First-principles data

Formula, Space group, System, Theory, Remark, Surface energy γ [J/m^2]
tetragonal SrTiO3, I4/mcm, (112) surface, r²SCAN+U, -, 1.32
ordered Ga0.5Al0.5Sb (11-26) surface, R3m, -, r²SCAN+rVV10, -, 0.81
BaFe2Al9 (11-20) surface, P6/mmm, -, r²SCAN, -, 1.33
Nb2CuAl3 (02-21) surface, R-3m, -, r²SCAN+rVV10, -, 2.48
La4Cu, I4/m, (100) surface, GGA-PBEsol, perhaps lowered by a distortion, 0.86
Au2SnF8, P-1, (01-1) surface, r²SCAN+rVV10, -, 0.19
rock-salt PbSe, Fm-3m, (210) surface, r²SCAN+rVV10, -, 0.45
HfTi2N3 (01-13) surface, P-3m1, -, r²SCAN, -, 1.88
Cu3GaTe4 (210) surface, Pmn2_1, -, r²SCAN+rVV10, -, 0.52
willemite-type Zn2GeO4 (11-20) surface, -, -, r²SCAN, -, 1.04
CaFe2O4 (110) surface, Pnma, -, r²SCAN, -, 1.17
KC2O2N5 (11-1) surface, P2_1/c, -, r²SCAN, perhaps lowered by a distortion, 0.11
Sn4GeTe4Se (11-20) surface, R3m, -, r²SCAN+rVV10, -, 0.41
AgMg2GaTe4 (110) surface, I-42m, -, r²SCAN+rVV10, -, 0.43
CsLiCrO4 (10-2) surface, P2_1/c, NSP calculation, r²SCAN, -, 0.34
Bi2In2Se5 (0001) surface, P-3m1, -, r²SCAN+rVV10, -, 0.15
Nb3Sb (221) surface, Pm-3n, -, r²SCAN, -, 2.14
Ta2V3Ge, P63/mmc, (10-12) surface, r²SCAN, -, 2.79
Ba2SrO3 (010) surface, Immm, -, r²SCAN+rVV10, -, 0.59
Nb2Mn3Al (10-11) surface, P6_3/mmc, -, r²SCAN, -, 2.37
Ga7AlAs8, F-43m, (110) surface, r²SCAN+rVV10, -, 0.88
Sc3Hf3N5 (20-1) surface, C2/m, -, r²SCAN, -, 1.60
Li3SbO4 (100) surface, P2/c, -, r²SCAN+rVV10, may be polar, 3.27
LaAg4Ga2 (131) surface, Cmmm, -, GGA-PBEsol, -, 1.07
Mg2HgF6 (103) surface, P4_2/mnm, -, r²SCAN, -, 0.63
BaPb2Bi2 (114) surface, I4/mmm, -, r²SCAN+rVV10, -, 0.44
Sc6Ni2Cd (100) surface, Immm, NSP calculation, r²SCAN, -, 1.29
Sr2Ga (102) surface, Pnma, -, r²SCAN+rVV10, -, 0.64
ordered ScSe0.8S0.2 (01-15) surface, R-3m, -, r²SCAN, -, 0.82
ErAgTe2 (001) surface, P-42_1m, -, r²SCAN+rVV10, -, 0.52
HgTl5Te2, I4/mcm, (001) surface, r²SCAN, -, 0.15
Sr5Al6O14 (110) surface, Cmc2_1, -, r²SCAN, -, 1.20